Q: What does r²SCAN+rVV10 give for a 6-atom Al cluster on α-cristobalite SiO2(101) with 4.9 single silanols per nm² (remark: this method missed its lab check; reactions weren't searched for, so a lower one may exist)?
A: The energy of the surface-bond-breaking configuration relative to the lowest-energy intact configuration is -1.25 eV.

Q: What does r²SCAN+rVV10 give for a 4-atom Cu cluster on Ge(100)-(2×1):H with one H on each dimer atom (remark: this method missed its lab check; reactions weren't searched for, so a lower one may exist)?
A: The energy of the surface-bond-breaking configuration relative to the lowest-energy intact configuration is -1.96 eV.

Q: What does r²SCAN+rVV10 give for 6-atom Ni cluster on CH3-covered Si(111) with full coverage of one CH3 on each top-layer Si atom (remark: this method missed its lab check; reactions weren't searched for, so a lower one may exist)?
A: The energy of the surface-bond-breaking configuration relative to the lowest-energy intact configuration is -1.45 eV.

Task: estimate the DFT (PBEsol) result for a 6-atom tungsten nucleus on the clean distorted cubic TaN(100) surface (remark: a soft, vacancy-free slab, unlike the real crystal; the same calculation in r2SCAN+rVV10 missed its lab check; reactions weren't searched for, so a lower one may exist).
Answer: energy of the surface-bond-breaking configuration relative to the lowest-energy intact configuration -1.68 eV

Task: estimate the r²SCAN+rVV10 result for a cluster of 3 Pt atoms on TiN(111) where the next N layer is replaced in full by O (remark: an idealized termination; this method missed its lab check; reactions weren't searched for, so a lower one may exist).
Answer: energy of the surface-bond-breaking configuration relative to the lowest-energy intact configuration -1.16 eV

Task: estimate the DFT (PBEsol) result for a 4-atom Ni cluster on the bare (001) surface of tetragonal, β-Mo2N-type W2N (remark: the surface is metastable, as it has a lower form; the same calculation in r2SCAN+rVV10 missed its lab check; reactions weren't searched for, so a lower one may exist).
Answer: energy of the surface-bond-breaking configuration relative to the lowest-energy intact configuration -1.92 eV

Q: What does r²SCAN+rVV10 give for Ir_2 on bare wz-ZnO(10-10) (remark: this method missed its lab check; reactions weren't searched for, so a lower one may exist)?
A: The energy of the surface-bond-breaking configuration relative to the lowest-energy intact configuration is -1.19 eV.

Q: What does r²SCAN+rVV10 give for a 6-atom Mo cluster on Al(111) (remark: this method missed its lab check; reactions weren't searched for, so a lower one may exist)?
A: The energy of the surface-bond-breaking configuration relative to the lowest-energy intact configuration is -6.08 eV.

Task: estimate the r²SCAN+rVV10 result for a 2-atom iridium nucleus on the surface of monolayer MoSe2 (remark: this method missed its lab check; reactions weren't searched for, so a lower one may exist).
Answer: energy of the surface-bond-breaking configuration relative to the lowest-energy intact configuration -2.92 eV

Q: What does r²SCAN+rVV10 give for a 4-atom Cu cluster on bare InP(110) (remark: this method missed its lab check; reactions weren't searched for, so a lower one may exist)?
A: The energy of the surface-bond-breaking configuration relative to the lowest-energy intact configuration is -0.41 eV.

Task: estimate the r²SCAN+rVV10 result for the TiC(100)-supported Mo_3 cluster (bare support) (remark: this method missed its lab check; reactions weren't searched for, so a lower one may exist).
Answer: energy of the surface-bond-breaking configuration relative to the lowest-energy intact configuration -0.22 eV

Task: estimate the r²SCAN+rVV10 result for a 1T-HfS2-monolayer-supported Ta4 cluster (remark: this method missed its lab check; reactions weren't searched for, so a lower one may exist).
Answer: energy of the surface-bond-breaking configuration relative to the lowest-energy intact configuration -2.04 eV

Task: estimate the DFT (PBEsol) result for a 2-atom Pt cluster on bare β-Mo2N(001) (remark: the same calculation in r2SCAN+rVV10 missed its lab check; reactions weren't searched for, so a lower one may exist).
Answer: energy of the surface-bond-breaking configuration relative to the lowest-energy intact configuration -1.29 eV

Task: estimate the r²SCAN+rVV10 result for a 4-atom Ti cluster on a free monolayer of MoS2, with one top S in 16 missing (remark: this method missed its lab check; reactions weren't searched for, so a lower one may exist).
Answer: energy of the surface-bond-breaking configuration relative to the lowest-energy intact configuration -3.49 eV

Q: What does r²SCAN+rVV10 give for a cluster of 4 Co atoms on Ru(0001) precovered with 0.25 ML of O at hcp sites in a (2×2) pattern (remark: the slab's magnetism may be an artefact; this method missed its lab check; reactions weren't searched for, so a lower one may exist)?
A: The energy of the surface-bond-breaking configuration relative to the lowest-energy intact configuration is -0.65 eV.

Task: estimate the r²SCAN+rVV10 result for a 2-atom Mn cluster on monolayer WS2 (remark: this method missed its lab check; reactions weren't searched for, so a lower one may exist).
Answer: energy of the surface-bond-breaking configuration relative to the lowest-energy intact configuration -2.28 eV

Task: estimate the r²SCAN+rVV10 result for a 1T-SnS2-monolayer-supported Rh6 cluster (remark: this method missed its lab check; reactions weren't searched for, so a lower one may exist).
Answer: energy of the surface-bond-breaking configuration relative to the lowest-energy intact configuration -3.84 eV

Task: estimate the r²SCAN+rVV10 result for a 2-atom Ir cluster on bare monoclinic HfO2(-111) (remark: this method missed its lab check; reactions weren't searched for, so a lower one may exist).
Answer: energy of the surface-bond-breaking configuration relative to the lowest-energy intact configuration -0.13 eV

Q: What does r²SCAN+rVV10 give for W_5 on α-Al2O3(0001) with 15.3 μ-OH per nm² (hydroxylated surface) (remark: this method missed its lab check; reactions weren't searched for, so a lower one may exist)?
A: The energy of the surface-bond-breaking configuration relative to the lowest-energy intact configuration is -1.98 eV.